Simulation summary

We ran HISS on orthorhombic ordered Hf₀.₅Ti₀.₅Nb₂ (Amm2) (1:1 superlattice) and found that its average DOS within approximately ±0.4 eV of the Fermi level is 1.042 states/eV per atom.
When tetragonal Mg₂LiY (P4/mmm) (1:1 superlattice) is calculated with HSE06 hybrid DFT, the average DOS within approximately ±0.4 eV of the Fermi level is 0.612 states/eV per atom, the modulus of rigidity (Hill average) is 18.26 GPa, the E_VRH is 46.16 GPa, the Poisson's ratio (Hill) is 0.264, the isotropic aggregate V_P is 4.818 km s⁻¹ and the transverse elastic wave velocity in the polycrystal is 2.728 km s⁻¹.
When hexagonal YNi (P6₃/mmc) is calculated with HSE06 hybrid DFT, the average DOS within approximately ±0.4 eV of the Fermi level is 0.410 states/eV per atom.
When hexagonal MoRuSi (P6̄m2) is calculated with mBEEF, the average DOS within approximately ±0.4 eV of the Fermi level is 0.445 states/eV per atom.
We ran DFT (PBEsol) on tetragonal Cd₄CoCu₃ (P4/mmm) and found that its average DOS within approximately ±0.4 eV of the Fermi level is 0.512 states/eV per atom, its spin polarization near the Fermi level is -36.27 %, its largest on-site spin moment is 1.104 μ_B, its magnetocrystalline anisotropy energy (positive for an easy axis) is 0.023 meV per atom, its uniaxial magnetocrystalline anisotropy constant K_u (positive for easy axis) is 0.239 MJ/m³ and its M_orb for the most magnetic atomic species is 0.139 μ_B.
We ran rMS-RPBEl on rock-salt ZrC (Fm3̄m) and found that its average DOS within approximately ±0.4 eV of the Fermi level is 0.155 states/eV per atom.
We ran revTPSS on hexagonal MgPtGa (P6₃/mmc) and found that its average DOS within approximately ±0.4 eV of the Fermi level is 0.302 states/eV per atom.
When tetragonal CrHfN₂ (I4₁/amd) is calculated with HSE06 hybrid DFT, the average DOS within approximately ±0.4 eV of the Fermi level is 0.201 states/eV per atom, the spin polarization near the Fermi level is 5.44 % and the largest on-site spin moment is 2.807 μ_B.
When orthorhombic ordered Hf₀.₅Zr₀.₅NiSiGe (Pmm2) (1:1 superlattice) is calculated with DFT-LDA, the average DOS within approximately ±0.4 eV of the Fermi level is 0.621 states/eV per atom.
We ran vdW-DF-C09 on orthorhombic Ti₄PdCu (Cmmm) and found that its average DOS within approximately ±0.4 eV of the Fermi level is 0.747 states/eV per atom.
We ran HISS on RhGe (Pnma) and found that its average DOS within approximately ±0.4 eV of the Fermi level is 0.348 states/eV per atom.
We ran rSCAN on tetragonal LiPdAu (P4̄m2) (2:2 superlattice) and found that its average DOS within approximately ±0.4 eV of the Fermi level is 0.385 states/eV per atom.
When hexagonal TaTi (P6̄m2) (1:1 superlattice) is calculated with vdW-DF3-opt1, the average DOS within approximately ±0.4 eV of the Fermi level is 1.418 states/eV per atom.
When CrV2C (Cmcm) is calculated with revTPSS, the average DOS within approximately ±0.4 eV of the Fermi level is 0.677 states/eV per atom.
When orthorhombic Zr₂Co₂Pd (Immm) is calculated with MGGAC, the average DOS within approximately ±0.4 eV of the Fermi level is 0.831 states/eV per atom.
We ran r2SCAN meta-GGA on tetragonal Ta₂WAl (P4/mmm) and found that its average DOS within approximately ±0.4 eV of the Fermi level is 0.521 states/eV per atom.
When trigonal HfNiAuAl (P3̄m1) is calculated with DFT (PBEsol), the average DOS within approximately ±0.4 eV of the Fermi level is 0.450 states/eV per atom.
When tetragonal AgCuAuBr₄ (I4̄) is calculated with r2SCAN meta-GGA, the average DOS within approximately ±0.4 eV of the Fermi level is 0.832 states/eV per atom.
When tetragonal GdZn₂SiGe (P4/mmm) (1:1 superlattice) is calculated with DFT (PBEsol), the average DOS within approximately ±0.4 eV of the Fermi level is 0.600 states/eV per atom, the spin polarization near the Fermi level is -47.25 % and the largest on-site spin moment is 6.744 μ_B.
We ran rSCAN on orthorhombic SnSb (Pmma) (3:3 superlattice) (remark: doubtful) and found that its average DOS within approximately ±0.4 eV of the Fermi level is 0.443 states/eV per atom.
We ran DFT-LDA on rhombohedral Sc₄Os₃Ru₃Co₂ (R3̄m) (1:1 superlattice) and found that its average DOS within approximately ±0.4 eV of the Fermi level is 1.090 states/eV per atom, its spin polarization near the Fermi level is -3.15 % and its largest on-site spin moment is 0.122 μ_B.
When tetragonal Zr₂Sc₂Co₃Ga (P4/mmm) (4:4 superlattice) is calculated with DFT (PBEsol), the average DOS within approximately ±0.4 eV of the Fermi level is 0.771 states/eV per atom, the spin polarization near the Fermi level is 4.17 %, the largest on-site spin moment is 0.459 μ_B, the magnetocrystalline anisotropy energy (positive for an easy axis) is 0.002 meV per atom, the uniaxial magnetocrystalline anisotropy constant K_u (positive for easy axis) is 0.016 MJ/m³ and the M_orb for the most magnetic atomic species is 0.019 μ_B.
We ran r2SCAN meta-GGA on monoclinic Zr₂CoNiGe₂ (P2₁/c) (2:2 superlattice) and found that its average DOS within approximately ±0.4 eV of the Fermi level is 0.605 states/eV per atom.
When tetragonal TaTiIr₂Rh₂Zn₂ (P4̄m2) (1:1 superlattice) is calculated with DFT-LDA (remark: doubtful: the average over energy may be far from the value at the Fermi level itself, and can even change the other way), the average DOS within approximately ±0.4 eV of the Fermi level is 0.317 states/eV per atom.